First-principles data

In2PSb in P3m1, P3m1 order with 50% unlike pairs
functional: PET-OMat-S (machine-learned potential)
energy relative to the P3m1 ordering with 25% unlike pairs: 1.148 meV/atom

GeSiC2 in P63mc
functional: DFT (LDA)
remark: doubtful: it includes the strain energy of another functional's geometry
energy relative to the P3m1 ordering with 25% unlike pairs: -5.993 meV/atom

ordered Ga₀.₅Al₀.₅N in No. 156, P3m1 order with 12% unlike pairs
functional: PBEsol+D3
remark: doubtful: it includes the strain energy of another functional's geometry
energy relative to the P3m1 ordering with 25% unlike pairs: -0.347 meV/atom

ordered Hg₀.₅Zn₀.₅S in No. 186, P3m1 order with 50% unlike pairs
functional: DFT-PBEsol
energy relative to the P3m1 ordering with 25% unlike pairs: -2.137 meV/atom

ordered GaSb₀.₅As₀.₅ in No. 156, P3m1 order with 50% unlike pairs
functional: PET-OMat-S+D3(BJ) (machine-learned potential)
energy relative to the P3m1 ordering with 25% unlike pairs: 1.317 meV/atom

ordered GaTe₀.₂₅Se₀.₅S₀.₂₅ in No. 156, P3m1 order with 0% unlike pairs
functional: MACE-MPA-0+D3(BJ) (machine-learned potential)
energy relative to the P3m1 ordering with 25% unlike pairs: 4.405 meV/atom

ordered ZnS₀.₅Te₀.₅ in No. 186, P3m1 order with 50% unlike pairs
functional: Stillinger-Weber (force field)
energy relative to the P3m1 ordering with 25% unlike pairs: 4.547 meV/atom

ordered InTe₀.₅Se₀.₂₅S₀.₂₅ in No. 156, P3m1 order with 12% unlike pairs
functional: PBE+D3
remark: doubtful: it includes the strain energy of another functional's geometry
energy relative to the P3m1 ordering with 25% unlike pairs: -0.140 meV/atom

ordered Mg₀.₅Zn₀.₅O in No. 156, P3m1 order with 50% unlike pairs
functional: DFT-PBE
energy relative to the P3m1 ordering with 25% unlike pairs: -4.034 meV/atom

Ga3Al5N8 in P3m1, P3m1 order with 12% unlike pairs
functional: DFT (LDA)
remark: doubtful: it includes the strain energy of another functional's geometry
energy relative to the P3m1 ordering with 25% unlike pairs: -0.305 meV/atom

MgCd₃Zn₂O₆ in No. 156, P3m1 order with 12% unlike pairs
functional: DFT-PBE
energy relative to the P3m1 ordering with 25% unlike pairs: -1.067 meV/atom

MoSiC2 in P3m1, P3m1 order with 38% unlike pairs
functional: revPBE
remark: doubtful: it includes the strain energy of another functional's geometry
energy relative to the P3m1 ordering with 25% unlike pairs: 62.39 meV/atom